Calculated properties

amorphous In-Ga oxide (In:Ga = 1:2), In atom (neighbours O at 2.05, 2.13, 2.14, 2.21, 2.34 and 2.41 Å; nearest metal In at 3.09 Å; 5.46 Å from the defect) at an O vacancy (charge +1; the missing O was bonded to 2 In and 1 Ga; nearest metals Ga at 1.9 Å, In at 2.1 Å, In at 2.7 Å, Ga at 3.5 Å and Ga at 3.5 Å)
functional: HSE06 on r2SCAN geometries
remark: a learned potential made the glass; this form is never the stable one in HSE06
l = 0 component of the spin population in the atom's PAW augmentation sphere: 0.001 electrons
p contribution to the atom's net spin in its projector augmented-wave (PAW) sphere: 0.001 electrons
d-orbital spin population in the atom's PAW sphere: 0.001 electrons

low-density amorphous InGaZnO4 (5.24 g/cm³), O atom (neighbours Ga at 1.82 Å (which has 3 O), Ga at 1.87 Å (4 O), Zn at 1.93 Å (4 O); 2.93 Å from the defect) at an O vacancy (charge +1; the missing O was bonded to 2 In and 1 Ga; nearest metals In at 2.4 Å, In at 2.5 Å, Ga at 3.1 Å, Ga at 3.1 Å and In at 3.5 Å)
functional: HSE06 on r2SCAN geometries
remark: a learned potential made the glass; this form is never the stable one in HSE06
l = 0 component of the spin population in the atom's PAW augmentation sphere: 0.005 electrons
p contribution to the atom's net spin in its projector augmented-wave (PAW) sphere: 0.052 electrons